DFT results

Crystal & Space group & Case & Method & Remark & Computed largest gap near EF [eV] \\
\hline
KAg3CdC6N6 & P312, #149 & neutral native Cd interstitial, 34-atom supercell & PBE0 & doubtful & 2.193 \\